Calculated properties

Task: estimate the PBEsol+DMFT result for Mn4Pd3Ni (P4/mmm).
Answer: max. long-lived d moment (PM state) 3.978 μ_B and largest instantaneous d-electron local moment 4.058 μ_B

Q: What does PBEsol+DMFT give for rhombohedral Al3CoTa2 (R-3m) (ε_[11-20] = -0.5%, uniaxial)?
A: The max. long-lived d moment (PM state) is 0.262 μ_B, the largest instantaneous d-electron local moment is 1.404 μ_B and the quasiparticle mass enhancement factor m*/mb is 1.198.

Q: What does PBEsol+DMFT give for tetragonal Pt4Ti2HfSb4 (I-42m)?
A: The max. long-lived d moment (PM state) is 0.052 μ_B and the largest instantaneous d-electron local moment is 1.581 μ_B.

Task: estimate the PBEsol+DMFT result for hexagonal AlPtTi (P6_3/mmc).
Answer: max. long-lived d moment (PM state) 0.255 μ_B, largest instantaneous d-electron local moment 1.621 μ_B and quasiparticle mass enhancement factor m*/mb 1.207

Q: What does PBEsol+DMFT give for cubic Cu4NiTa (F-43m)?
A: The max. long-lived d moment (PM state) is 0.066 μ_B, the largest instantaneous d-electron local moment is 1.021 μ_B and the quasiparticle mass enhancement factor m*/mb is 1.086.

Q: What does PBEsol+DMFT give for tetragonal AuMoZr2 (P4/mmm)?
A: The max. long-lived d moment (PM state) is 0.087 μ_B, the largest instantaneous d-electron local moment is 1.703 μ_B and the quasiparticle mass enhancement factor m*/mb is 1.037.

Q: What does PBEsol+DMFT give for orthorhombic CoFeMn2Ba2P4 (C222) (P = 3 GPa)?
A: The max. long-lived d moment (PM state) is 0.613 μ_B, the largest instantaneous d-electron local moment is 2.026 μ_B and the quasiparticle mass enhancement factor m*/mb is 1.519.

Task: estimate the PBEsol+DMFT result for T′-lanthanum cuprate (I4/mmm) (+3% equibiaxial strain in (110), other strain components zero) (remark: doubtful: the run may have ended in a false, metastable or unconverged electronic or spin state).
Answer: max. long-lived d moment (PM state) 0.092 μ_B, largest instantaneous d-electron local moment 0.660 μ_B and quasiparticle mass enhancement factor m*/mb 1.183

Q: What does PBEsol+DMFT give for Hf2TiSe3Te3 (P3m1) (+1.5% uniaxial strain along [11-20])?
A: The max. long-lived d moment (PM state) is 0.103 μ_B, the largest instantaneous d-electron local moment is 1.521 μ_B and the quasiparticle mass enhancement factor m*/mb is 1.099.

Task: estimate the PBEsol+DMFT result for orthorhombic NiCoZrHf (Amm2) (-1% (001) biaxial strain).
Answer: max. long-lived d moment (PM state) 0.101 μ_B, largest instantaneous d-electron local moment 1.426 μ_B and quasiparticle mass enhancement factor m*/mb 1.117

Q: What does PBEsol+DMFT give for rhombohedral AlNi2Fe2 (R-3m)?
A: The max. long-lived d moment (PM state) is 2.208 μ_B and the largest instantaneous d-electron local moment is 2.535 μ_B.

Q: What does PBEsol+DMFT give for cubic VAg3Te4 (P-43m)?
A: The max. long-lived d moment (PM state) is 0.173 μ_B and the largest instantaneous d-electron local moment is 1.861 μ_B.

Q: What does PBEsol+DMFT give for tetragonal AuPdSrSi2 (I-4m2)?
A: The max. long-lived d moment (PM state) is 0.000 μ_B, the largest instantaneous d-electron local moment is 0.676 μ_B and the quasiparticle mass enhancement factor m*/mb is 1.005.

Task: estimate the PBEsol+DMFT result for tetragonal Al2PtRu (P4/mmm).
Answer: max. long-lived d moment (PM state) 0.000 μ_B, largest instantaneous d-electron local moment 1.360 μ_B and quasiparticle mass enhancement factor m*/mb 1.062

Q: What does PBEsol+DMFT give for rhombohedral ordered Zr0.25Ti0.75S2 (R-3m)?
A: The max. long-lived d moment (PM state) is 0.035 μ_B and the largest instantaneous d-electron local moment is 1.432 μ_B.

Task: estimate the PBEsol+DMFT result for monoclinic MnBa2H7 (Cm).
Answer: max. long-lived d moment (PM state) 0.055 μ_B and largest instantaneous d-electron local moment 1.483 μ_B